compound & system & functional & remark & initial-state O 1s binding-energy shift (relative to its element's mean in the defect-free film) [eV] & initial-state O 1s binding-energy shift (relative to the same atom without the defect) [eV] \\
\hline
a-InGaZnO4 & O atom (bonded to 1 In, 1 Ga and 2 Zn; 3.80 Å from the defect) at interstitial H (charge -1; as a hydroxyl; nearest metals Ga at 2.3 Å, Ga at 2.4 Å, Zn at 2.4 Å, In at 2.6 Å and Zn at 2.7 Å) & r2SCAN meta-GGA & not checked against measurements; a learned potential made the glass; it may ionize in a larger cell; metals trap two of the electrons, and in HSE06 such forms are almost never as stable as charge +1; includes a lasting rearrangement of the glass; without the cell's charged background, about 0.2 eV higher per unit of positive charge; with the core hole its sign may differ & -0.28 & -0.22 \\